DFT results

α-Al2O3, interstitial W atom, total magnetic moment 1 μB for q = +5 and 0 μB for q = +4
functional: r2SCAN
remark: one charge is never the lowest (negative U); the same atoms are lower as another defect; it has rearranged away from the named sites; a lower electronic state was found; an unsure charge correction; one vibration describes it poorly; such values missed their lab check
S (q = +5, from the q = +4 geometry): 38
effective phonon frequency ħΩ for charge state +5 in the +5/+4 configuration coordinate diagram: 41 meV
S (q = +4, from the q = +5 geometry): 32
effective phonon frequency ħΩ for charge state +4 in the +5/+4 configuration coordinate diagram: 47 meV
luminescence band width at 0 K for capture of an electron by the defect with charge +5: 0.53 eV

β-Si3N4, Ge incorporated on the Si sublattice neighboring an interstitial H atom, total magnetic moment 0 μB for q = +1 and 1 μB for q = 0
functional: HSE06
remark: it has rearranged away from the named sites; one charge is never the lowest (negative U); one vibration describes it poorly; from an extrapolated curve; such values missed their lab check
S (q = 0, from the q = +1 geometry): 75

monoclinic ZrO2, C incorporated on the O sublattice, O sublattice position coordinated by 3 Zr atoms, mean separation 2.09 Å, total spin magnetization 1 μB (charge state +5), 0 μB (charge state +4), metastable state of the +5 defect
functional: DD-r2SCAN
remark: it has rearranged away from the named sites; one charge is never the lowest (negative U); one vibration describes it poorly; such values missed their lab check
S (q = +5, from the q = +4 geometry): 25
effective phonon frequency ħΩ for charge state +5 in the +5/+4 configuration coordinate diagram: 82 meV
S (q = +4, from the q = +5 geometry): 39
effective phonon frequency ħΩ for charge state +4 in the +5/+4 configuration coordinate diagram: 45 meV
luminescence band width at 0 K for capture of an electron by the defect with charge +5: 0.46 eV

α-quartz SiO2, F incorporated on the O sublattice neighboring Hf incorporated on the Si sublattice, total magnetic moment 0 μB for q = +1 and 1 μB for q = 0, metastable configuration at q = +1
functional: HSE06
remark: it has rearranged away from the named sites; one charge is never the lowest (negative U); one vibration describes it poorly; from an extrapolated curve; such values missed their lab check
S (q = 0, from the q = +1 geometry): 110